Relaxed structures from a DFT study of the Si vacancy at the C core of the Lomer edge dislocation in SiC (F-43m)

They can include metastable forms and reference structures, such as a clean host or a free molecule. Learned potentials proposed many of the starting structures, and made any amorphous part.

The defect in the dipole's cell (C280Si279), relaxed in r2SCAN:
559
Lattice="15.3561 -15.482 -1.5404 15.3562 15.482 1.5401 0 0 12.3218" pbc="T T T"
Si 15.233 -13.822 0.009
C 13.794 -12.666 0.016
C 16.917 -12.73 0.005
Si 15.726 -9.405 0.006
Si 18.814 -9.447 0.002
Si 12.71 -9.333 0.018
Si 9.704 -9.226 0.012
C 20.424 -8.358 -0.001
C 14.255 -8.275 0.009
C 17.298 -8.311 0.003
C 8.188 -8.19 0.003
C 11.248 -8.22 0.008
Si 6.649 -5.155 0
Si 9.724 -5.155 0.004
Si 12.731 -5.07 0.006
Si 15.729 -4.989 0.003
Si 18.82 -4.949 -0.001
Si 21.965 -4.882 -0.002
Si 25.12 -4.883 0
C 8.187 -4.169 0.002
C 5.178 -4.053 0
C 11.196 -4.052 0.004
C 14.163 -3.906 0.003
C 17.216 -3.861 -0.001
C 20.342 -3.79 -0.004
C 26.745 -3.79 0.006
C 23.544 -3.693 -0.002
Si 7.034 -1.032 0.001
Si 9.338 -1.032 0.002
Si 4.165 -0.673 0.001
Si 12.207 -0.673 0.002
Si 1.104 -0.579 0.006
Si 15.265 -0.58 0
Si 18.374 -0.51 -0.004
Si 28.702 -0.51 0.014
Si 21.536 -0.369 -0.005
Si 25.537 -0.381 0.011
Si 22.847 2.376 1.404
C 15.047 -14.908 1.549
Si 17.103 -11.636 1.544
C 18.746 -10.565 1.541
C 15.644 -10.498 1.546
Si 8.189 -7.178 1.54
Si 11.264 -7.189 1.546
Si 14.278 -7.199 1.546
Si 17.318 -7.196 1.541
Si 20.431 -7.207 1.539
Si 23.543 -7.212 1.538
C 6.644 -6.17 1.539
C 9.733 -6.17 1.544
C 12.771 -6.12 1.544
C 15.782 -6.085 1.543
C 18.864 -6.078 1.539
C 21.988 -6.039 1.537
Si 8.188 -3.167 1.542
Si 5.249 -3.01 1.54
Si 11.126 -3.01 1.543
Si 14.046 -2.819 1.542
Si 17.105 -2.755 1.538
Si 20.266 -2.66 1.536
Si 26.825 -2.658 1.548
Si 23.542 -2.53 1.537
C 6.771 -2.041 1.541
C 9.604 -2.042 1.542
C 3.924 -1.755 1.541
C 12.451 -1.755 1.542
C 15.474 -1.669 1.539
C 18.574 -1.609 1.534
C 28.518 -1.609 1.549
C 21.789 -1.467 1.53
Si 6.217 1.437 1.541
Si 10.155 1.436 1.541
Si 3.012 1.598 1.543
Si 13.357 1.598 1.54
Si 16.485 1.661 1.535
Si 19.611 1.766 1.525
C 8.185 2.412 1.54
C 4.757 2.655 1.542
C 11.613 2.655 1.54
C 14.802 2.753 1.537
C 17.909 2.817 1.529
C 20.923 3.027 1.5
Si 6.616 5.941 1.54
Si 9.756 5.941 1.54
Si 12.914 6.035 1.539
Si 16.002 6.078 1.537
Si 19.015 6.151 1.532
Si 22.031 6.247 1.526
C 8.186 7.106 1.539
C 11.304 7.125 1.54
C 14.429 7.172 1.539
C 17.472 7.211 1.536
C 20.485 7.258 1.54
Si 19 10.41 1.539
Si 12.91 10.532 1.544
Si 16.001 10.492 1.541
C 14.514 11.621 1.544
C 17.567 11.576 1.541
Si 14.046 -11.573 1.552
C 12.666 -10.378 1.564
C 25.305 -1.455 1.553
Si 27.461 1.753 1.576
C 26.066 2.976 1.661
C 24.65 2.41 2.086
Si 21.612 -0.298 3.039
C 22.829 1.147 2.989
Si 20.679 4.059 3.031
C 22.114 5.189 3.039
Si 15.307 -13.822 3.089
C 13.912 -12.655 3.096
C 16.96 -12.727 3.086
Si 15.738 -9.401 3.086
Si 18.821 -9.446 3.081
Si 12.732 -9.318 3.099
Si 9.727 -9.203 3.094
C 20.428 -8.357 3.079
C 14.271 -8.265 3.09
C 17.307 -8.308 3.082
C 8.195 -8.19 3.08
C 11.268 -8.205 3.091
Si 6.651 -5.155 3.078
Si 9.727 -5.156 3.083
Si 12.734 -5.07 3.085
Si 15.732 -4.989 3.082
Si 18.823 -4.948 3.077
Si 21.968 -4.88 3.076
Si 25.119 -4.879 3.078
C 8.188 -4.17 3.081
C 5.179 -4.053 3.078
C 11.198 -4.054 3.083
C 14.166 -3.906 3.082
C 17.219 -3.86 3.078
C 20.346 -3.788 3.073
C 26.742 -3.786 3.081
C 23.545 -3.688 3.075
Si 7.037 -1.032 3.081
Si 9.34 -1.033 3.082
Si 4.169 -0.674 3.08
Si 12.21 -0.674 3.082
Si 1.113 -0.58 3.083
Si 15.272 -0.579 3.078
Si 18.394 -0.505 3.069
Si 28.723 -0.511 3.089
Si 25.549 -0.282 3.067
C 5.889 0.379 3.081
C 10.488 0.378 3.081
C 2.785 0.515 3.083
C 13.594 0.515 3.08
C 16.697 0.574 3.076
C 19.823 0.672 3.068
C 27.31 0.667 3.108
C 24.421 1.224 3.082
Si 8.188 3.575 3.08
Si 4.896 3.76 3.081
Si 11.481 3.759 3.079
Si 14.636 3.845 3.076
Si 17.706 3.905 3.067
Si 26.472 4.095 3.125
Si 23.671 4.153 3.147
C 6.591 4.78 3.08
C 9.784 4.78 3.079
C 12.988 4.917 3.078
C 16.1 4.982 3.074
C 19.109 5.086 3.062
C 25.087 5.269 3.098
Si 11.299 8.274 3.08
Si 14.414 8.285 3.079
Si 17.455 8.281 3.075
Si 20.473 8.288 3.071
C 9.743 9.444 3.08
C 12.867 9.404 3.082
C 15.951 9.396 3.079
C 18.964 9.359 3.076
Si 14.629 12.725 3.084
Si 17.686 12.663 3.08
C 16.258 13.813 3.084
C 15.062 -14.909 4.629
Si 14.07 -11.564 4.635
Si 17.117 -11.633 4.625
C 18.754 -10.563 4.623
C 15.659 -10.491 4.629
C 12.68 -10.368 4.645
Si 8.188 -7.178 4.619
Si 11.272 -7.182 4.63
Si 14.284 -7.195 4.63
Si 17.322 -7.195 4.622
Si 20.433 -7.207 4.618
Si 23.544 -7.211 4.618
C 6.643 -6.172 4.616
C 9.735 -6.171 4.624
C 12.777 -6.115 4.628
C 15.787 -6.083 4.624
C 18.866 -6.077 4.617
C 21.989 -6.038 4.616
Si 8.188 -3.169 4.622
Si 5.25 -3.012 4.619
Si 11.127 -3.012 4.624
Si 14.046 -2.821 4.623
Si 17.105 -2.755 4.616
Si 20.271 -2.651 4.603
Si 26.821 -2.649 4.614
Si 23.543 -2.52 4.61
C 6.771 -2.043 4.621
C 9.605 -2.044 4.622
C 3.926 -1.756 4.62
C 12.451 -1.756 4.622
C 15.473 -1.67 4.619
C 18.573 -1.607 4.61
C 28.523 -1.609 4.626
C 21.795 -1.454 4.591
C 25.3 -1.438 4.603
Si 6.229 1.437 4.621
Si 10.15 1.436 4.621
Si 3.04 1.597 4.624
Si 13.343 1.598 4.619
Si 16.441 1.66 4.615
Si 19.473 1.756 4.607
Si 27.649 1.759 4.645
Si 22.294 2.092 4.578
C 8.188 2.409 4.62
C 4.772 2.655 4.622
C 11.606 2.655 4.62
C 14.781 2.754 4.618
C 17.843 2.823 4.613
C 20.735 3.044 4.6
Si 6.62 5.942 4.62
Si 9.757 5.941 4.619
Si 12.914 6.035 4.618
Si 16.003 6.077 4.613
Si 19.021 6.146 4.6
Si 22.045 6.239 4.59
C 8.188 7.106 4.619
C 11.305 7.125 4.619
C 14.43 7.172 4.617
C 17.476 7.207 4.61
C 20.494 7.249 4.597
Si 19.001 10.41 4.614
Si 12.909 10.534 4.621
Si 16.001 10.492 4.618
C 14.515 11.622 4.622
C 17.567 11.575 4.618
Si 24.859 2.09 4.726
C 26.4 3.057 4.674
C 23.574 3.318 4.721
C 20.344 -3.787 6.147
Si 21.558 -0.368 6.145
C 22.74 1.056 6.136
Si 20.623 4.099 6.139
C 19.067 5.105 6.148
Si 20.472 8.286 6.142
C 18.963 9.358 6.148
Si 15.306 -13.822 6.168
C 13.907 -12.655 6.173
C 16.96 -12.727 6.166
Si 15.741 -9.398 6.169
Si 18.822 -9.445 6.163
Si 12.735 -9.315 6.183
Si 9.732 -9.19 6.175
C 20.428 -8.356 6.16
C 14.273 -8.263 6.174
C 17.308 -8.307 6.164
C 8.187 -8.185 6.162
C 11.273 -8.198 6.175
Si 6.649 -5.158 6.158
Si 9.726 -5.157 6.165
Si 12.732 -5.072 6.17
Si 15.73 -4.99 6.165
Si 18.822 -4.948 6.155
Si 21.967 -4.88 6.153
Si 25.119 -4.88 6.156
C 8.187 -4.172 6.162
C 5.178 -4.055 6.158
C 11.197 -4.055 6.165
C 14.164 -3.907 6.166
C 17.216 -3.861 6.158
C 26.742 -3.785 6.154
C 23.545 -3.69 6.151
Si 7.037 -1.035 6.162
Si 9.338 -1.035 6.162
Si 4.174 -0.676 6.162
Si 12.203 -0.675 6.162
Si 1.122 -0.585 6.165
Si 15.258 -0.583 6.159
Si 18.365 -0.516 6.153
Si 28.73 -0.518 6.17
Si 25.537 -0.372 6.173
C 5.893 0.379 6.162
C 10.483 0.378 6.162
C 2.793 0.514 6.164
C 13.584 0.515 6.16
C 16.675 0.574 6.157
C 19.774 0.67 6.151
C 27.323 0.669 6.179
C 24.357 1.045 6.215
Si 8.188 3.575 6.16
Si 4.903 3.76 6.162
Si 11.475 3.76 6.16
Si 14.62 3.848 6.157
Si 17.672 3.914 6.151
Si 26.483 4.112 6.197
Si 23.551 4.307 6.2
C 6.594 4.781 6.161
C 9.782 4.78 6.16
C 12.979 4.919 6.159
C 16.079 4.989 6.156
C 22.021 5.277 6.156
C 25.081 5.284 6.182
Si 11.299 8.275 6.158
Si 14.412 8.286 6.157
Si 17.453 8.281 6.151
C 9.743 9.444 6.157
C 12.866 9.405 6.159
C 15.949 9.396 6.156
Si 14.631 12.724 6.163
Si 17.688 12.661 6.159
C 16.262 13.813 6.162
C 15.055 -14.909 7.708
Si 14.059 -11.569 7.715
Si 17.111 -11.634 7.706
C 18.75 -10.563 7.703
C 15.651 -10.494 7.709
C 12.665 -10.377 7.723
Si 8.186 -7.175 7.704
Si 11.262 -7.191 7.722
Si 14.275 -7.203 7.718
Si 17.317 -7.196 7.705
Si 20.43 -7.207 7.699
Si 23.542 -7.211 7.698
C 6.639 -6.17 7.7
C 9.732 -6.17 7.707
C 12.769 -6.122 7.716
C 15.779 -6.087 7.709
C 18.863 -6.077 7.698
C 21.986 -6.039 7.696
Si 8.186 -3.17 7.702
Si 5.249 -3.014 7.7
Si 11.124 -3.012 7.705
Si 14.041 -2.821 7.704
Si 17.097 -2.76 7.699
Si 20.256 -2.672 7.691
Si 26.831 -2.675 7.703
Si 23.541 -2.547 7.695
C 6.77 -2.044 7.701
C 9.603 -2.044 7.703
C 3.927 -1.757 7.702
C 12.447 -1.756 7.703
C 15.467 -1.671 7.7
C 18.562 -1.614 7.694
C 28.525 -1.616 7.709
C 21.771 -1.49 7.686
C 25.317 -1.496 7.704
Si 6.229 1.437 7.702
Si 10.145 1.436 7.701
Si 3.041 1.597 7.704
Si 13.334 1.598 7.7
Si 16.425 1.66 7.696
Si 19.444 1.756 7.688
Si 27.642 1.756 7.718
Si 22.254 2.091 7.659
Si 24.825 2.091 7.723
C 8.186 2.409 7.701
C 4.773 2.655 7.702
C 11.601 2.655 7.7
C 14.77 2.756 7.698
C 17.823 2.828 7.694
C 26.38 3.047 7.732
C 20.704 3.05 7.682
C 23.541 3.325 7.707
Si 6.619 5.942 7.7
Si 9.754 5.942 7.7
Si 12.908 6.037 7.699
Si 15.99 6.083 7.696
Si 18.998 6.164 7.688
Si 21.999 6.29 7.689
C 8.187 7.107 7.699
C 11.301 7.126 7.699
C 14.422 7.175 7.698
C 17.459 7.218 7.694
C 20.459 7.283 7.691
Si 18.999 10.408 7.693
Si 12.909 10.534 7.697
Si 16.001 10.491 7.698
C 14.515 11.62 7.702
C 17.567 11.574 7.697
Si 15.291 -13.823 9.249
C 16.948 -12.729 9.246
Si 18.813 -9.447 9.244
C 20.423 -8.357 9.241
C 17.297 -8.311 9.246
C 8.18 -8.186 9.243
Si 6.648 -5.157 9.242
Si 9.724 -5.155 9.247
Si 15.727 -4.99 9.247
Si 18.817 -4.952 9.239
Si 21.963 -4.886 9.237
Si 25.12 -4.886 9.24
C 8.185 -4.171 9.243
C 5.177 -4.054 9.242
C 11.195 -4.053 9.246
C 14.162 -3.906 9.246
C 17.213 -3.862 9.241
C 20.337 -3.796 9.234
C 26.748 -3.799 9.242
C 23.541 -3.7 9.237
Si 7.035 -1.035 9.242
Si 9.336 -1.034 9.243
Si 4.171 -0.676 9.242
Si 12.201 -0.675 9.243
Si 1.117 -0.584 9.245
Si 15.254 -0.583 9.24
Si 18.357 -0.518 9.234
Si 28.722 -0.519 9.249
Si 21.541 -0.377 9.223
Si 25.529 -0.382 9.242
C 5.891 0.379 9.242
C 10.481 0.379 9.242
C 2.789 0.514 9.244
C 13.581 0.515 9.241
C 16.67 0.574 9.236
C 19.765 0.669 9.228
C 22.726 1.044 9.181
C 24.323 1.032 9.23
Si 8.185 3.576 9.242
Si 4.899 3.76 9.243
Si 11.472 3.76 9.241
Si 14.615 3.849 9.239
Si 17.664 3.916 9.234
Si 20.607 4.109 9.221
Si 23.536 4.312 9.211
C 6.591 4.781 9.241
C 9.779 4.781 9.241
C 12.976 4.92 9.24
C 16.072 4.991 9.237
C 19.054 5.112 9.228
C 22.006 5.284 9.225
Si 11.297 8.275 9.239
Si 14.409 8.287 9.239
Si 17.447 8.285 9.237
Si 20.457 8.302 9.234
C 9.742 9.444 9.238
C 12.864 9.406 9.239
C 15.944 9.399 9.24
C 18.952 9.369 9.236
Si 14.634 12.72 9.245
Si 17.69 12.658 9.241
C 16.264 13.809 9.244
C 13.886 -12.663 9.254
Si 15.724 -9.406 9.253
Si 12.699 -9.344 9.277
Si 9.693 -9.23 9.272
C 14.248 -8.281 9.262
C 11.241 -8.225 9.266
Si 12.73 -5.07 9.251
C 27.309 0.666 9.255
Si 26.466 4.105 9.268
C 25.069 5.279 9.25
Si 22.239 2.108 10.696
Si 24.811 2.108 10.742
C 23.526 3.325 10.7
C 15.032 -14.908 10.789
Si 14.013 -11.581 10.8
Si 17.089 -11.638 10.787
C 18.737 -10.566 10.784
C 15.622 -10.503 10.792
C 12.595 -10.42 10.825
Si 8.185 -7.178 10.785
Si 11.259 -7.191 10.795
Si 14.273 -7.202 10.793
Si 17.315 -7.197 10.785
Si 20.429 -7.208 10.781
Si 23.542 -7.212 10.78
C 6.641 -6.171 10.783
C 9.73 -6.17 10.787
C 12.767 -6.121 10.79
C 15.778 -6.087 10.787
C 18.861 -6.079 10.781
C 21.985 -6.04 10.779
Si 8.186 -3.168 10.783
Si 5.248 -3.011 10.782
Si 11.124 -3.01 10.786
Si 14.042 -2.819 10.785
Si 17.098 -2.758 10.781
Si 20.254 -2.671 10.773
Si 26.832 -2.677 10.783
Si 23.538 -2.545 10.776
C 6.769 -2.042 10.783
C 9.602 -2.042 10.784
C 3.924 -1.755 10.783
C 12.448 -1.755 10.784
C 15.468 -1.669 10.782
C 18.564 -1.611 10.777
C 28.517 -1.611 10.792
C 21.768 -1.484 10.768
C 25.314 -1.495 10.777
Si 6.224 1.437 10.783
Si 10.146 1.437 10.782
Si 3.031 1.597 10.784
Si 13.336 1.598 10.781
Si 16.428 1.66 10.777
Si 27.619 1.749 10.798
Si 19.449 1.754 10.769
C 8.184 2.41 10.782
C 4.766 2.655 10.783
C 11.602 2.655 10.781
C 14.772 2.755 10.779
C 17.826 2.825 10.773
C 26.361 3.041 10.809
C 20.695 3.056 10.757
Si 6.615 5.942 10.782
Si 9.753 5.942 10.781
Si 12.909 6.036 10.781
Si 15.992 6.081 10.779
Si 19.001 6.161 10.775
Si 22 6.286 10.768
C 8.185 7.107 10.78
C 11.301 7.126 10.781
C 14.422 7.175 10.78
C 17.46 7.216 10.777
C 20.458 7.283 10.771
Si 18.998 10.41 10.782
Si 12.912 10.528 10.783
Si 16 10.491 10.783
C 14.514 11.621 10.786
C 17.566 11.575 10.783
C 24.216 0.89 12.043
C 22.808 0.982 12.126
C 5.885 0.379 12.322
C 10.485 0.379 12.323
C 2.778 0.515 12.324
C 13.59 0.515 12.321
C 16.688 0.573 12.316
C 19.801 0.663 12.306
C 27.263 0.664 12.34
Si 8.184 3.575 12.322
Si 4.89 3.759 12.323
Si 11.476 3.76 12.322
Si 14.626 3.846 12.32
Si 17.684 3.909 12.318
Si 20.63 4.093 12.321
Si 23.448 4.188 12.291
C 6.587 4.78 12.322
C 9.781 4.78 12.321
C 12.982 4.918 12.321
C 16.084 4.986 12.319
C 19.069 5.103 12.311
C 22.002 5.285 12.29
Si 11.298 8.274 12.322
Si 14.412 8.285 12.322
Si 17.452 8.282 12.32
Si 20.467 8.289 12.322
C 9.742 9.442 12.322
C 12.866 9.404 12.324
C 15.948 9.397 12.322
C 18.96 9.361 12.323
Si 14.629 12.724 12.328
Si 17.686 12.662 12.324
C 16.258 13.813 12.327
Si 26.361 4.038 12.398
C 24.987 5.217 12.358
